Task: estimate the PBEsol result for the band of the rock of PH2 bonded to Si (one mode per cell) at the reacting site after the step PH3(g) → PH2* + H* (at an adatom and the nearest rest atom (bare Si and bare Si)) on clean Si(111)-2×2 with adatoms (1.5 nm² surface cell) (remark: not checked against measurements; the product may have lower forms).
Answer: infrared intensity (per cell, field normal to the surface) 0.0 km/mol

Task: estimate the HSE06 result for Si replacing Hf in monoclinic HfO$_2$ (space group P2$_1$/c) (most favourable atomic arrangement for each defect charge) (remark: it may have changed its form; not checked against measurements).
Answer: change in formation energy at -2% biaxial strain in the (001) plane (charge 0) -527 meV

Q: What does r2SCAN+rVV10 give for the etch step (*O)3ZrF + HF(g) → (*O)2ZrF2···*OH (HF adding across the Zr-O back bond; Zr in place of the reacting Si atom) on single-silanol-terminated (101) surface of α-cristobalite SiO$_2$ with a hydroxyl density of 4.9 nm⁻² (cell area 1.63 nm²)?
A: The calculated gap of the thin slab with its surface states (before the step) is 6.46 eV, the calculated gap of the thin slab with its surface states (at the transition state) is 6.10 eV and the calculated gap of the thin slab with its surface states (with the products adsorbed) is 6.12 eV.

Task: estimate the DD-RSH-CAM + a hydrogenic model with r2SCAN's band mass result for Y replacing Zn in GaInZnO$_4$ (space group R3m) (remark: the host's gap may be too wide; this method missed its lab check).
Answer: transition level above valence band (+1/0) 4.44 eV and transition level below conduction band (+1/0) 0.03 eV

Q: What does r2SCAN+rVV10 give for an O atom (in C2H3O; bonded to C, and to Ta of the surface) of reacted acetic acid (split into C2H3O (on Ta) and OH (on Ta)) on bare cubic TaN(100), distorted (coverage 0.65 per nm²) (remark: the thin slab distorts; the surface is metastable, as it has a lower form; other products may be lower)?
A: The bond length O-C is 1.29 Å, the bond length O-Ta (to the surface) is 2.13 Å and the height above the adsorbate-free surface's top heavy atom is 1.4 Å.

Task: estimate the rev-vdW-DF2 result for NH* dissociation into H* and N* on Mo(110) with 12.5 preadsorbed NH per nm² (supercell area of 1.12 nm²).
Answer: N-H distance in the transition state (breaking bond) 1.42 Å, magnitude of the transition state's imaginary frequency (rigid slab) 1415 cm-1, net Bader charge on the adsorbate in the transition state -1.11 e and zero-point correction to the forward barrier -0.18 eV

Q: What does ωB97X-D3(BJ) give for the transition state of the gas-phase abstraction InF3 + H → InF2 + HF (doublet path)?
A: The magnitude of the imaginary frequency is 166 cm-1, the In-H distance (additional bond between the two reactants) is 1.96 Å, the In-H Mayer bond order (additional bond between the two reactants) is 0.45, the total Hirshfeld charge on the first reactant's atoms is -0.07 e and the net spin population on the first reactant's atoms is 0.53.

Task: estimate the r2SCAN+rVV10 result for hydroxylated wurtzite ZnO(0001), with 5.6 bridging OH per nm², after replacing 5.5 OH per nm² by F (1.08 nm² cell) (remark: the polar slab has an unscreened field).
Answer: mean Bader charge before the modification (surface Zn bonded to 1 F of the added atoms) 1.29 e, mean Bader charge after the modification (surface Zn bonded to 1 F of the added atoms) 1.32 e, mean length of the intact back bonds to O before the modification (surface Zn bonded to 1 F of the added atoms) 1.943 Å and mean length of the intact back bonds to O after the modification (surface Zn bonded to 1 F of the added atoms) 1.936 Å

Task: estimate the rev-vdW-DF2 result for CCHCHCHCCH$_2$CH$_2$CO(a) → CCHCHCHCCHCH$_2$CO(a) + H(a) on the Rh(211) facet (remark: not checked against measurements).
Answer: reaction energy (each species adsorbed separately) -0.44 eV

Task: estimate the r2SCAN result for amorphous indium gallium oxide (In:Ga = 3:1 in atomic ratio) with interstitial hydrogen (averaged over O sites coordinated by 3 In) (remark: a learned potential made the glass; not checked against measurements).
Answer: energy relative to the average O site (charge +1) -0.29 eV

Task: estimate the r2SCAN result for a Ga atom (bonded to 4 O; 2.75 Å from the defect) at an O vacancy holding one H (charge +1; as H on metal; the missing O was bonded to 1 In and 3 Ga; nearest metals Ga at 1.8 Å, In at 2.0 Å, Ga at 2.5 Å, Ga at 2.7 Å and Ga at 3.0 Å) in amorphous In-Ga-O with In:Ga = 1:1 (remark: such values missed their lab check; a learned potential made the glass).
Answer: quadrupole coupling C_Q of ⁷¹Ga -17.3 MHz and field-gradient asymmetry η 0.74

Q: What does r2SCAN with HSE06 band edges give for Nb replacing Ti in rutile (TiO$_2$) (remark: a further charge may be stable; this method missed its lab check)?
A: The highest stable charge is 1 e and the lowest stable charge is 0.00 e.

Q: What does scalar-relativistic r2SCAN give for an isolated pair of neutral S and Xe atoms (lowest electronic state found)?
A: The highest occupied orbital energy (0.6 Å apart) is -2.61 eV, the highest occupied orbital energy (0.7 Å apart) is -4.01 eV, the highest occupied orbital energy (0.8 Å apart) is -4.17 eV, the highest occupied orbital energy (0.9 Å apart) is -3.32 eV, the highest occupied orbital energy (1 Å apart) is -4.30 eV and the highest occupied orbital energy (1.1 Å apart) is -4.40 eV.

Q: What does CCSD(T)//ωB97X-D3(BJ) give for the gas-phase dissociative electron attachment e⁻ + VCl3(SH) → VCl3 + SH⁻ (remark: not checked against measurements; some of this molecule's thresholds have a large triples correction)?
A: The thermochemical threshold energy at 0 K is 0.23 eV.

Task: estimate the HSE06 ΔSCF on r2SCAN geometries result for B on Si's site in 4H-SiC (space group P63mc) (4H polytype, charge -1, on the Si site with 4 C at 1.89 to 1.90 Å, atom: Si with 4 C at 1.88 to 1.91 Å, 3.0 Å from the defect) (remark: such values missed their lab check; the frozen core may make Si's shifts 10 to 20% too large).
Answer: core-level Si 2p binding-energy shift (relative to the same site in the perfect crystal) -0.50 eV and core-level Si 2p binding-energy shift (relative to the mean over Si's sites in the perfect crystal) -0.48 eV

Q: What does r2SCAN+rVV10 give for the reaction Si-CH3 + H2 → Si-H + CH4 of one molecule with one Si-CH3 bond in Si$_{22}$C$_{22}$O$_{33}$H$_{66}$ model of organosilicate glass (SiCOH) with a methyl-to-silicon ratio of 1 (one typical bond, r = 1.84 Å, θ(Si–C–X) = 110°/111°/113°, nearest neighbors of attacked Si: 3 O and 1 C, of leaving C: 3 H and 1 Si) (remark: this method missed its lab check on reaction energies; the glass is a bond-switching model)?
A: The free energy of reaction (each gas at 1 bar, with the by-product removed to the gas, 25 °C) is 0.08 eV, the free energy of reaction (each gas at 1 bar, with the by-product removed to the gas, 400 °C) is 0.05 eV and the free energy of reaction (each gas at 1 bar, with the by-product removed to the gas, 900 °C) is 0.06 eV.